First-principles data

1. ScCoGa2 (space group Pnma): r²SCAN average Bader volume per Sc atom 11.4 Å³, average Bader volume per Co atom 15.6 Å³, average Bader volume per Ga atom 17.1 Å³